Task: estimate the rev-vdW-DF2 result for CH3CH(ads) → CH3(ads) + CH(ads) on mixed-terminated (Hf/N) HfN(100).
Answer: transition-state C–C bond length for the bond being broken 2.10 Å, transition-state imaginary-mode wavenumber with immobile slab atoms, sign dropped 430 1/cm, net Bader charge on the adsorbate in the activated complex -0.48 e and zero-point energy correction to the forward activation energy -0.03 eV

Task: estimate the rev-vdW-DF2 result for the elementary step CH2C* → CH2* + C* on Ti5Si3(0001) with mixed Si/Ti termination (remark: the program warned about an electronic state).
Answer: transition-state C–C bond length for the bond being broken 1.79 Å, transition-state imaginary-mode wavenumber with immobile slab atoms, sign dropped 470 1/cm and zero-point energy correction to the forward activation energy -0.07 eV

Q: What does rev-vdW-DF2 give for the reaction cyclo[CCHCHCHCH]* → CHCHCHCHC* on Si/Ti-terminated C54-TiSi2(131) (axes a < b < c)?
A: The transition-state C–C bond length for the bond being broken is 2.10 Å, the transition-state imaginary-mode wavenumber with immobile slab atoms, sign dropped is 282 1/cm, the net Bader charge on the adsorbate in the activated complex is -1.96 e and the zero-point energy correction to the forward activation energy is -0.14 eV.